DFT results

According to r2SCAN-D4/SMD//B3LYP-D4, the oxidation of the Si–Ge linkage in the SiGe model compound SiH2(OH)–Ge(GeH3)3 with AcOOH in H2O (stepwise oxidative pathway, 1 M etchant, 3 added explicit waters) (remark: this method missed its lab check) has a Gibbs free energy of the reactant complex relative to the separated reactants at 25 °C of 15.9 kJ/mol, a Gibbs energy change from the separated reactants to the first intermediate (adduct) at 25 °C of 56.1 kJ/mol, a G(INT2, adduct) − G(separated reactants) at 25 °C of 33.6 kJ/mol, a Gibbs energy of the third transition state relative to the separated reactants (Si-O forms, Ge-O forms, Si-Ge breaks and O-O breaks, 25 °C) of 34.4 kJ/mol and a Gibbs energy ΔG of the post-reactive complex relative to the reactants at infinite separation (25 °C) of -417.2 kJ/mol. At the PBE0-D3(BJ)/SMD//B3LYP-D4 level, Si-F hydrolysis (aq., HF-assisted, SiH(SiH3)2-F cluster for post-halogen-etch Si) (direct mechanism with no adduct intermediate, 3 additional explicit waters, etchant concentration 1 mol/L) (remark: this method missed its lab check) shows a Gibbs free energy of the reactant complex relative to the separated reactants at 25 °C of 29.2 kJ/mol, a relative Gibbs energy of the TS at 25 °C (Si-O formation, Si-F cleavage and 5 H transfers, separated reactants = 0) of 66.4 kJ/mol and a Gibbs energy ΔG of the post-reactive complex relative to the reactants at infinite separation (25 °C) of 37.7 kJ/mol. At the r2SCAN-D4/SMD//B3LYP-D4 level, fluorinated SiO2 Si-F scission by H2O with HF as the assisting species (Si(OSiH3)(OH)2-F cluster, aq.) (explicit solvation by 3 further H2O, 1 mol dm⁻³ etchant, by an associative mechanism) (remark: this method missed its lab check) shows a Gibbs free energy of the reactant complex relative to the separated reactants at 25 °C of 7.3 kJ/mol, a ΔG‡(TS1) vs. separated reactants (Si–O formation + H transfer, 25 °C) of 55.9 kJ/mol, a Gibbs free energy of the intermediate (adduct) relative to the separated reactants at 25 °C of 41.8 kJ/mol, a free-energy change from the separated reactants to the second transition state (Si–F bond scission accompanied by hydrogen transfer) at 25 °C of 67.0 kJ/mol and a Gibbs energy ΔG of the post-reactive complex relative to the reactants at infinite separation (25 °C) of 29.3 kJ/mol. At the ωB97M-V/SMD//B3LYP-D4 level, the wet-etch reaction in which liquid water breaks the Ge-Ge bond of germanium modeled as a Ge(GeH3)2F-GeH3 cluster (+3 explicit H2O, pure H2O, direct, no adduct) (remark: this method missed its lab check) shows a Gibbs free energy of the reactant complex relative to the separated reactants at 25 °C of 17.3 kJ/mol, a Gibbs energy of the transition state relative to the separated reactants (Ge-O forms, Ge-Ge breaks and H transfer, 25 °C) of 151.5 kJ/mol and a Gibbs energy ΔG of the post-reactive complex relative to the reactants at infinite separation (25 °C) of 12.6 kJ/mol. According to r2SCAN-D4/SMD//B3LYP-D4, the aqueous cleavage of the Ge-H bond of Ge(GeH3)2F-H (a cluster model of germanium) by HF (3 further explicit waters, etchant at 1 mol/L, associative path) (remark: this method missed its lab check) has a Gibbs free energy of the reactant complex relative to the separated reactants at 25 °C of 24.3 kJ/mol, a Gibbs free energy of the intermediate (adduct) relative to the separated reactants at 25 °C of 35.3 kJ/mol, a G_rel of the second TS (Ge–H bond rupture with H transfer, 25 °C, zero at the isolated reactants) of 100.7 kJ/mol and a Gibbs energy ΔG of the post-reactive complex relative to the reactants at infinite separation (25 °C) of -0.1 kJ/mol. According to r2SCAN-D4/SMD//B3LYP-D4, the aqueous cleavage of the Ta-O bond of TaO(OH)2-OTaO(OH)2 (a cluster model of Ta2O5) by acetic acid (3 further explicit waters, etchant at 1 mol/L, a path on which the metal first binds the new group) (remark: this method missed its lab check; includes the metal's uptake of water; the metal may hold too few waters; forms with a further bridge, which can be much lower, were left out) has a Gibbs free energy of the reactant complex relative to the separated reactants at 25 °C of -63.2 kJ/mol, a G(TS1) − G(separated reactants) for Ta–O formation at 25 °C of -57.7 kJ/mol, a Gibbs energy change at 25 °C from the separated reactants to the first intermediate (bond uncleaved, metal bearing a new group other than water) of -103.4 kJ/mol, a relative Gibbs energy of TS2 (hydrogen transfer, 25 °C, separated reactants as zero) of -95.8 kJ/mol, a free energy of intermediate 2, with the bond unbroken and a new non-aqua ligand on the metal centre, relative to the isolated reactants at 25 °C of -91.6 kJ/mol and a Gibbs free energy change from the isolated reactants to transition state 3 (tantalum–oxygen bond scission) at 25 °C of -30.4 kJ/mol. At the PBE0-D3(BJ)/SMD//B3LYP-D4 level, H3PO4-promoted Si–N hydrolysis of the silicon nitride model cluster Si(NH2)3-NHSiH3 in water (explicit solvation by 3 further H2O, 1 mol dm⁻³ etchant, by an associative mechanism) (remark: this method missed its lab check) shows a Gibbs free energy of the reactant complex relative to the separated reactants at 25 °C of -19.0 kJ/mol, a G(TS1) − G(separated reactants) for Si–O formation at 25 °C of 2.6 kJ/mol, a Gibbs energy change from the separated reactants to the first intermediate (adduct) at 25 °C of -18.4 kJ/mol, a G(INT2, adduct) − G(separated reactants) at 25 °C of -9.9 kJ/mol, a G_rel of the 3rd intermediate (adduct, T = 25 °C, zero at isolated reactants) of -68.9 kJ/mol and a ΔG for forming the fourth intermediate, an adduct, from the isolated reactants at 25 °C of -51.6 kJ/mol. At the PBE0-D3(BJ)/SMD//B3LYP-D4 level, the aqueous cleavage of the Si-N bond of Si(NHSiH3)(OSiH3)(OH)-NHSiH3 (a cluster model of silicon oxynitride) by acid hydrolysis with H3O⁺ (3 further explicit waters, etchant at 1 mol/L, associative path) (remark: this method missed its lab check) shows a Gibbs free energy of the reactant complex relative to the separated reactants at 25 °C of 20.7 kJ/mol, a G(TS1) − G(separated reactants) for Si–O formation at 25 °C of 53.4 kJ/mol, a Gibbs energy change from the separated reactants to the first intermediate (adduct) at 25 °C of 36.0 kJ/mol, a G(INT2, adduct) − G(separated reactants) at 25 °C of 47.0 kJ/mol, a G_rel of the 3rd intermediate (adduct, T = 25 °C, zero at isolated reactants) of 4.8 kJ/mol and a ΔG(TS4) vs. separated reactants (Si–N cleavage, 25 °C) of 25.1 kJ/mol.